Calculated properties

Ba2Pd6BAs (R-3m), P at the B position (P(B)), 1 out of 4 by TM (remark: doubtful: it includes the strain energy of another functional's geometry) -> ΔE_sub -1.0 eV